formula	space group	system	theory	result
CdInGaSiAs4	I-4	-	evGW0@r2SCAN	calculated band gap 1.18 eV
Ba<sub>3</sub>Ga<sub>2</sub>	P4/mbm	point defect Kr<sub>i</sub><sup>0</sup>, 30-atom cell	DFT (PBEsol)	density of states N(E) averaged over approximately E<sub>F</sub> ± 0.4 eV 1.120 states/eV per atom